Computed values

free-standing (112) slab of tetragonal (P42/nmc) HfO₂ with 8 cation layers, indexed on a 3.6 × 3.6 × 5.2 Å cell, with 3 HF taken up on each face per 36 Å² cell by one-shot HSE06 on r²SCAN+rVV10 orbitals and geometries (remark: not checked against measurements; it may have no barrier to the lower form; only metastable) -> γ_surf (mean of both faces, relative to the crystal and free HF at 0 K) -0.97 J/m², excess energy over the bulk monoclinic (P21/c) polymorph and free HF molecules at 0 K -120.1 meV per cation, energy of adsorption on the initially bare film, per HF (negative when energetically favoured) -2.016 eV
a free-standing (001) film of 8 cation layers cut from polar orthorhombic (Pca21) Hf0.5Zr0.5O2, polar axis c, Hf and Zr in alternate planes, 1×2 cell, with 1 × (O²⁻ added on the positive face and O²⁻ taken off on the negative face) per 53 Å² cell by r²SCAN+rVV10 (remark: not checked against measurements) -> γ_surf (mean of both faces) 2.23 J/m², energy with respect to the bulk monoclinic (P21/c) phase 498.5 meV per cation, bulk energy of the parent phase with respect to monoclinic P21/c bulk 39.3 meV per cation, vacuum level difference between the polar faces (positive minus negative) -0.43 eV
freestanding (1̄11)-oriented monoclinic ZrO₂ (P21/c) thin film with a thickness of 3 cation layers, with 4 H2O taken up on each face per 44 Å² cell by HSE06 on r²SCAN+rVV10 geometries (remark: the same calculation in r2SCAN+rVV10 missed its lab check) -> γ_surf (mean of both faces, relative to the crystal and free H2O at 0 K) -0.29 J/m², energy of adsorption on the initially bare film, per H₂O (negative when energetically favoured) -0.922 eV
cubic W (space group Im3̄m), (210) surface, unreconstructed, vicinal to (110) by PBEsol (remark: not checked against measurements) -> γ_surf 4.08 J/m²; vs measured: W (Im-3m): mean surface energy = 2.9 J/m² (crystal-vapour)
freestanding (100)-oriented brookite (Pbca) TiO₂ film 6 cation layers thick, indexed on a 9.2 × 5.4 × 5.1 Å cell, with 1 NH3 taken up on each face per 28 Å² cell by r²SCAN on r²SCAN+rVV10 geometries (remark: not checked against measurements) -> γ_surf (mean of both faces, relative to the crystal and free NH3 at 0 K) 0.37 J/m², energy of adsorption on the initially bare film, per NH₃ (negative when energetically favoured) -1.365 eV
freestanding (101̄0)-oriented film of wurtzite GaN (P63mc, 6 cation layers thick), 2×1 cell, with 1 H2O taken up on each face per 33 Å² cell by r²SCAN+rVV10 (remark: this method missed its lab check) -> γ_surf (mean of both faces, relative to the crystal and free H2O at 0 K) 0.79 J/m², energy of adsorption on the initially bare film, per H₂O (negative when energetically favoured) -2.703 eV
cubic AlN (100) slab model (rock salt, Fm-3m, 9 cation layers, no substrate), bare by r²SCAN+rVV10 (remark: not checked against measurements) -> γ_surf (mean of both faces) 1.81 J/m², energy relative to bulk wurtzite (P63mc) 493.4 meV per cation, energy of the crystal that it was cut from relative to the bulk wurtzite (P63mc) phase 289.1 meV per cation, magnitude of the vacuum-level step across the film 0.00 eV